Calculated properties

compound  symmetry  case  method  workfunction [eV]
Sc$_3$Hf$_2$N$_4$  C2/m  (201) surface  r2SCAN  3.08
LiNiAl2  Fm-3m  (110) surface, no spin  r2SCAN  3.62
Mn$_2$CrAl  Fm$\bar{3}$m  (110) surface  r2SCAN  4.57
BaCuGa  P6$_3$/mmc  (11$\bar{2}$4) surface  r2SCAN  2.68
Y$_2$RhCuAs$_2$  Pmmn  (121) surface  r2SCAN  3.74
Ti$_6$Ru$_7$Al  R$\bar{3}$  (14$\bar{5}$0) surface  r2SCAN  4.59
Ta$_3$SnB  Cmcm  (010) surface  r2SCAN  4.26
CsBa4Ge3  I4/mcm  (102) surface  r2SCAN+rVV10  2.39
PtAg$_3$  I4/mmm  (111) surface  r2SCAN  4.57
V2Ag2C  P-3m1  (0001) surface  r2SCAN  4.10
MgIr$_2$O$_6$  P4$_2$/mnm  (101) surface  r2SCAN  5.46
LaPt2Si  I41/amd  (101) surface  r2SCAN  3.23
ZrRhGe  F$\bar{4}$3m  (210) surface  r2SCAN  4.15
Mg2Cu3Ga  R-3m  (01-15) surface  r2SCAN  4.09
NiGe$_2$  Cmce  (311) surface, NM calculation  r2SCAN  4.69
Ba$_2$Ca$_2$Cu$_3$O$_8$  I4/mmm  (001) surface  r2SCAN  3.00